Calculated properties

## Mg3Zn4O7 in R3m, R3m order with 29% unlike pairs
GGA-PBE results
atomic volume: 12 Å3/atom